DFT (r2SCAN) gives ZrPdGe (Pnma) a Ge 4p orbital occupancy per atom of 3.1 and an E_F-referenced center of mass of the occupied Ge 4p partial DOS of -3.31 eV. DFT (r2SCAN) predicts that Sr5ZnIn4 (P4/mmm) has a Zn 3d orbital occupancy per atom of 10, an E_F-referenced center of mass of the occupied Zn 3d partial DOS of -7.09 eV, an In 5s orbital occupancy per atom of 1.6, an E_F-referenced center of mass of the occupied In 5s partial DOS of -5.17 eV, an In 5p orbital occupancy per atom of 2.7 and an E_F-referenced center of mass of the occupied In 5p partial DOS of -1.20 eV.